Computed values

amorphous-phase TiO₂, reaction Ti-O + HF → Ti-F + H-O of one molecule with one Ti-O bond, at the barrier top, for one 1.88 Å bond chosen for a low TS, joining the attacked Ti (6 O neighbours) and the leaving O (3 Ti neighbours, at 94° and 131° to the bond) by r2SCAN+rVV10 (remark: a learned potential made the glass; the attacked bond doesn't fully break; a higher saddle may lie on the way) -> QTAIM charge of the attacked Ti center 2.31 e, QTAIM charge of the leaving O atom -1.25 e, Bader charge of the molecule-derived F -0.74 e, net Bader charge on the transferring H 0.69 e
phosphosilicate glass with one P to eight Si (modelled as Si32P4O74), reaction P-O + NH3 → P-NH2 + H-O of one molecule with one P-O bond, at one 1.58 Å bond picked for a low product, with the attacked P bonded to 4 O, and the leaving O to 1 P and 1 Si at an angle of 147° to the bond by r2SCAN+rVV10 (remark: the glass is a bond-switching model; other bonds change too) -> zero-point contribution to the precursor-state energy (referenced to the gas-phase molecule and pristine glass) 0.18 eV
polar orthorhombic (Pca21) HfO2 with La on 3.12% of the cation sites, Gd on 3.12% of the cation sites and compensating vacancies on 1.56% of the O sites, stress-free, one quasi-random Hf30LaGdO63 cell, uniform polarization reversal with oxygen crossing the cation planes, through Pbcm by r2SCAN+rVV10 (remark: not checked against measurements) -> barrier height for polarization switching 151.9 meV per formula unit, E_reversed − E_initial (dopants fixed in place) -4.3 meV per formula unit, ferroelectric polarization P_s along c, half of the total reversal 2P_s 66.1 μC/cm2
6-atom Ir nanocluster on the (101) face of α-cristobalite SiO₂ carrying 2.4 Me3SiO groups/nm² and 2.4 OH groups/nm², energetically best arrangement flat on the substrate by r2SCAN+rVV10 (remark: may include a change of the surface itself; an atom lies within the surface; the program warned about an electronic state; the flat form isn't level) -> r_min(Ir-Ir) within the cluster 2.33 Å, minimum distance to surface H atoms 1.94 Å, net Bader charge of the cluster -0.04 e, total Hirshfeld spin moment of the cluster 0.0 Bohr magnetons, metal–support adhesion energy of the whole cluster, with the free cluster held in its adsorbed shape (positive if bound) 2.68 eV
Ge–N hydrolysis step in wet etching of surface-oxidized germanium nitride by aqueous acid (H₃O⁺ on the Ge(OH)₃-NHGe(OH)₃ cluster), 3 added explicit waters, c(etchant) = 1 mol/L, along the associative path by PBE0-D3(BJ)/SMD//B3LYP-D4 (remark: this method missed its lab check; the change with temperature is unreliable; a lower path may exist) -> decadic logarithm of the Eyring–Polanyi rate per bond in s⁻¹ at 80 °C with etchant at 1 mol dm⁻³ 5.6, decadic logarithm of the Eyring–Polanyi rate per bond in s⁻¹ at 160 °C with etchant at 1 mol dm⁻³ 4.7
the reaction 3 Rh(CH2CHCH2)3(g) + 4 SiH4(g) → Rh3Si4(s) + 9 CH3CHCH2(g) + 7/2 H2(g) by RPBE//rev-vdW-DF2 (remark: this method missed its lab check, putting depositions too far uphill) -> electronic energy change of the reaction, ΔE -11.98 eV, free energy change of the reaction at 200 °C, 1 bar of each gas -15.96 eV, free energy change of the reaction at 300 °C, 1 bar of each gas -16.87 eV, free energy change of the reaction at 400 °C, 1 bar of each gas -17.77 eV
the reaction AlI* + H* → Al* + HI* on Al-terminated Al3Ta(110) by harmonic transition-state theory on rev-vdW-DF2 (remark: this method missed its lab check on barriers; the surface itself rearranges; probably too high; only an estimate, as no saddle converged) -> log10(k_f/s⁻¹) at 200 °C, per site at unit coverages 2.9, log10(k_f/s⁻¹) at 300 °C, per site at unit coverages 5.0, log10(k_f/s⁻¹) at 400 °C, per site at unit coverages 6.5
molybdenum phosphide (MoP) in P6̄m2, No. 187, unsupported (0001) film with a thickness of 1.11 nm, made, 7 atomic layers, Mo-terminated on both sides, ordered O adlayer of 5.5 atoms/nm² on the top surface, T = 300 K, transport along [112̄0] by PBEsol + non-self-consistent spin-orbit coupling on rescaled r2SCAN geometries (remark: not checked against measurements) -> Sharvin conductance per width G_Sh/W at a Fermi-level offset of -0.2 eV 9.21 G₀/nm, Sharvin conductance per width G_Sh/W at a Fermi-level offset of -0.1 eV 8.53 G₀/nm, Sharvin conductance per width G_Sh/W at a Fermi-level offset of +0.1 eV 6.53 G₀/nm, Sharvin conductance per width G_Sh/W at a Fermi-level offset of +0.2 eV 5.82 G₀/nm